r2SCAN meta-GGA predicts that a two-dimensional structure of GaSbSe₃ has a work function φ of 3.98 eV.

DFT (PBE) predicts that a two-dimensional structure of Nb₃SnSe₂S₆ (+1.5% biaxial strain in its plane) has a work function φ of 5.46 eV.

revPBE gives a sheet of ZrTiSb2Br2 a work function φ of 4.57 eV.

DFT (PBEsol) predicts that a two-dimensional structure of CuO (on the lattice of SnO) has a work function φ of 5.84 eV.

DFT (PBE) predicts that a two-dimensional structure of TiSeTe (remark: doubtful) has a work function φ of 4.82 eV.

DFT (PBEsol) predicts that a sheet of Nb2SnMoS8 (+0.8% uniaxial strain along a shortest lattice vector) has a work function φ of 5.98 eV.

DFT (PBE) gives a two-dimensional structure of ReSSe (remark: doubtful) a work function φ of 4.86 eV.

revPBE predicts that a two-dimensional structure of ZrRe₂O₈ has a work function φ of 5.04 eV.

r2SCAN meta-GGA predicts that a two-dimensional structure of CrTe₂ (+1.6% uniaxial strain along a shortest lattice vector, other dimensions held) has a work function φ of 5.50 eV.

HSE06 hybrid DFT gives a two-dimensional structure of ordered ZnSe₀.₅Te₀.₅ (remark: doubtful: this k-mesh is coarse for a metal) a work function φ of 4.56 eV.

DFT (PBE) predicts that a sheet of NbSnSe2Te2 (+2.4% biaxial strain in its plane) (remark: doubtful) has a work function φ of 5.02 eV.

DFT-LDA predicts that a two-dimensional structure of MnMgSSe (on the lattice of MnFeSSe) (remark: doubtful) has a work function φ of 4.95 eV.

HSE06 hybrid DFT gives a two-dimensional structure of C (remark: doubtful) a work function φ of 4.30 eV.

rev-vdW-DF2 predicts that a two-dimensional structure of Zr₃SSe₂Te₃ (remark: doubtful) has a work function φ of 5.20 eV.

DFT (PBE) predicts that a sheet of TiSe2 has a work function φ of 5.35 eV.

DFT (PBE) predicts that a two-dimensional structure of ordered Hf₀.₅Zr₀.₅SeTe (+2% uniaxial strain along a shortest lattice vector) has a work function φ of 4.99 eV.

DFT (PBEsol) gives a two-dimensional structure of ordered ZrS₀.₅Se₁.₅ (on the lattice of Mo2SSe3) a work function φ of 5.25 eV.

revPBE predicts that a sheet of TaWTe4 has a work function φ of 4.62 eV.

DFT (PBE) gives a two-dimensional structure of MoReS₃Se (remark: doubtful) a work function φ of 4.17 eV.

DFT (PBE) gives a two-dimensional structure of In₂Te₃ (+2.25% biaxial strain in its plane) a work function φ of 5.51 eV.

r2SCAN meta-GGA gives a two-dimensional structure of NbS₂ a work function φ of 6.21 eV.

r2SCAN meta-GGA predicts that a sheet of SnReS4 has a work function φ of 5.65 eV.

r2SCAN meta-GGA gives a two-dimensional structure of TiZrNTe₂ (+1.5% biaxial strain in its plane) (remark: doubtful) a work function φ of 4.67 eV.

DFT (PBE) gives a two-dimensional structure of TaMoS₄ (on the lattice of TaMoSe4) a work function φ of 6.05 eV.

vdW-DF-cx predicts that a sheet of Ta2W2MoS10 has a work function φ of 5.87 eV.

revPBE predicts that a two-dimensional structure of HfSnTe₄ has a work function φ of 4.89 eV.

DFT (PBE) gives a two-dimensional structure of TaAsBr (remark: doubtful) a work function φ of 3.78 eV.

DFT (PBE) gives a two-dimensional structure of TiVS₄ (on the lattice of HfVS4) a work function φ of 5.85 eV.

DFT (PBE) predicts that a two-dimensional structure of SrZrTe₆ (+1.2% biaxial strain in its plane) (remark: doubtful) has a work function φ of 3.78 eV.

RPBE predicts that a two-dimensional structure of ordered W₀.₅Mo₀.₅O₃ (+0.75% biaxial strain in its plane) (remark: doubtful) has a work function φ of 7.69 eV.

vdW-DF-C09 gives a two-dimensional structure of VOCl a work function φ of 5.29 eV.

DFT (PBE) predicts that a two-dimensional structure of MoReTe₄ has a work function φ of 4.40 eV.